Calculated properties

Calculations on a Zn atom (neighbours O at 1.91, 1.94 and 2.04 Å; nearest metal Ga at 3.01 Å; 1.86 Å from the defect) at an O vacancy (charge +1; the missing O was bonded to 1 In, 1 Ga and 1 Zn; nearest metals Ga at 1.8 Å, Zn at 1.9 Å, In at 2.4 Å, Zn at 3.3 Å and Zn at 3.4 Å) in amorphous oxide with a metal composition of In:Ga:Zn = 2:1:2 with r2SCAN meta-GGA (remark: not checked against measurements; a learned potential made the glass; the isotropic part lacks core polarization; this form is never the stable one in HSE06) yield a zinc-67 isotropic hyperfine constant of 193 MHz, a smallest-magnitude principal value of the ⁶⁷Zn hyperfine tensor of 182 MHz, a ⁶⁷Zn hyperfine principal value (intermediate in magnitude) of 185 MHz and a ⁶⁷Zn hyperfine principal value (largest in magnitude) of 211 MHz.